[one-shot HSE06 on r²SCAN+rVV10 orbitals and geometries] slab model of the orthorhombic Pca21 ZrO2 (010) surface (free-standing, 6 cation layers), polar axis c, with 4 H2O taken up on each face per 27 Å² cell (remark: not checked against measurements; some molecules are loosely bound and turn easily; sensitive to the arrangement of H; the k-mesh can miss a band edge): ionization energy of the surface with the higher vacuum level = 8.50 eV, ionisation energy I measured to the lower of the slab's two vacuum levels = 7.04 eV, χ (face with higher E_vac) = 2.83 eV, EA (lower-vacuum-level face) = 1.37 eV, calculated band gap E_g (counting any surface states) = 5.67 eV
[one-shot HSE06 on r²SCAN+rVV10 orbitals and geometries] freestanding (101)-oriented tetragonal Hf0.5Zr0.5O2 (P42/nmc) thin film with a thickness of 2 cation layers, indexed on a 3.6 × 3.6 × 5.2 Å cell, Hf and Zr in alternate planes, bare (remark: not checked against measurements; the k-mesh can miss a band edge): ionization energy of the surface with the higher vacuum level = 7.91 eV, ionisation energy I measured to the lower of the slab's two vacuum levels = 7.87 eV, χ (face with higher E_vac) = 2.20 eV, EA (lower-vacuum-level face) = 2.16 eV, calculated band gap E_g (counting any surface states) = 5.71 eV